With r2SCAN+D3(BJ)+SOC, we obtain for In2Ga2AsSb3 (Cm) (at 3 GPa) a volume per atom of 28 Å³/atom.